Computed values

At the MACE-MPA-0 (machine-learned potential) level, P_N in θ-TaN [P-6m2, no. 187] (1 in 18) shows a substitution energy E_sub of 2.95 eV. At the MACE-MPA-0+D3(BJ) (machine-learned potential) level, Lu_Zr (site 3 of 3) in ordered Hf0.25Zr0.75S1.5Se0.5 [P2/m, no. 10] (1 in 6) shows a substitution energy E_sub of -0.17 eV. At the PET-OMat-S (machine-learned potential) level, Lu_Y in tetragonal YC2 (1 in 8) shows a substitution energy E_sub of 0.12 eV. At the GGA-PBEsol level, Si_Sn in SnIn2Rh2 [P4/mbm, no. 127] (1 in 6) shows a substitution energy E_sub of 0.00 eV. At the GGA-PBEsol level, In_Ga (site 1 of 4) in Ga10AgLa2 [C2/m, no. 12] (1 in 40) shows a substitution energy E_sub of 0.37 eV. At the LDA level, Pt_Co in Al3CoTi4 [Cm, no. 8] (1 in 5) (remark: doubtful: it includes the strain energy of another functional's geometry) shows a substitution energy E_sub of -1.28 eV. At the GGA-PBEsol level, Sr_Ba in AlAu6MgBa2 [R-3m, no. 166] (1 in 6) shows a substitution energy E_sub of 0.24 eV. At the PET-OMAD-S (machine-learned potential) level, In substituting for Si (next to 4 Mo, 1 Si and 4 Ti) in Ti2Mo3Si4 [P21/c] (1 in 16) shows a substitution energy E_sub of 2.24 eV. According to GGA-PBEsol, Zn_Cu in CuAuZr [P-6m2, no. 187] (1 in 12) has a substitution energy E_sub of -0.42 eV. At the r²SCAN level, Sb_Sc (site 1 of 2) in Sc2S3 [Fddd, no. 70] (1 in 16) shows a substitution energy E_sub of 5.18 eV. According to BEEF-vdW, Sb_Ge in pyrochlore Lu2Ge2O7 (1 in 8) (remark: doubtful: it includes the strain energy of another functional's geometry) has a substitution energy E_sub of 2.32 eV. According to GGA-PBEsol, Ru_Rh in RhZnScO4 [Imma, no. 74] (1 in 4) has a substitution energy E_sub of 0.32 eV. At the MS1 level, Mo substituting for Ta in TaNbAl2 [P4/mmm] (1 in 8) (remark: doubtful: it includes the strain energy of another functional's geometry) shows a substitution energy E_sub of 0.32 eV. At the r2SCAN+SOC level, Au_Ag (site 1 of 2) in Ag4Pt3 [R3, no. 146] (1 in 16) (remark: doubtful: it includes the strain energy of another functional's geometry) shows a substitution energy E_sub of -0.08 eV. At the r²SCAN level, Al substituting for Pt in Sc4RhPt2Pd [R-3m] (1 in 8) shows a substitution energy E_sub of 1.74 eV. According to MACE-MPA-0 (machine-learned potential), In_Pd in antiperovskite PdCo3N (1 in 8) has a substitution energy E_sub of 0.32 eV.